1. SnInAu(110) surface (#216), 11.7 Å film: SCAN+rVV10 E_vac − EF 4.49 eV
2. Sn3Ge4C(11-20) surface (#156), 8.1 Å film: HSE06 E_vac − EF 4.63 eV